DFT (r2SCAN) run on otavite (cadmium carbonate) finished: mass density = 4.98 g/cm3, formation energy ΔE_cp relative to the most competing phases = -186 meV per atom, cohesive energy per atom = 4.95 eV per atom; vs measured: density 4.96 g/cm³ (otavite, calcite type, specific gravity)
DFT (r2SCAN) run on MgMn₂As₂ (magnesium manganese arsenide) [#164] finished: volume per atom = 19.5 Å3/atom
DFT (r2SCAN) run on Ag-Au compound Ag₅Au₃ [#65], (010) surface finished: γ_surf = 1.05 J m-2
r2SCAN+rVV10 run on ordered CdSnAs₀.₅P₁.₅ [#5] finished: volume per atom = 25.9 Å3/atom